Simulation summary

Calculations on triclinic Na4TaSb3O12 (#2) with r²SCAN yield an E_mix (ref. NaTaO3 and NaSbO3, both Pnma) of -7.155 meV/atom.